Simulation summary

| Crystal | Case | Method | Remark | log10 of the forward rate coefficient in s⁻¹ at 200 °C | log10 of the forward rate coefficient in s⁻¹ at 300 °C | log10 of the forward rate coefficient in s⁻¹ at 400 °C | Base-10 logarithm of the per-site reverse rate constant in s⁻¹ at 300 °C and unit coverages | log10 of the reactive sticking probability at 300 °C |
|---|---|---|---|---|---|---|---|---|
| Rh(acac)3* decomposition to Rh(CH3C(O)CHC(CH2)O)(acac)2* and H* over Rh(100) | acac: acetylacetonate | harmonic transition-state theory on r²SCAN+rVV10//rev-vdW-DF2 | the same calculation in rev-vdW-DF2 missed its lab check on barriers | 10.1 | 10.6 | 10.9 | -10.0 | 0.0 |